Calculated properties

formula  system  functional  remark  log10 of the reactive uptake coefficient at 300 °C, excluding site blocking by the layer
the reaction HCHO* → HCO* + H* on Mo(110) precovered with 1.8 CH2CHCHCH2 per nm²  1.12 nm² cell  harmonic transition-state theory on RPBE//rev-vdW-DF2  the layer has a lower arrangement that the search missed; any barrier to entering the layer is left out  0.0
step HCOOH* → HCOO* + H* on DMBD-precovered Ru(10-15) (1.2 DMBD/nm²)  1.69 nm² cell, dmbd: 2,3-dimethylbutadiene  harmonic transition-state theory on optB88-vdW//rev-vdW-DF2  the same calculation in rev-vdW-DF2 missed its lab check on clean surfaces' barriers; any barrier to entering the layer is left out  0.0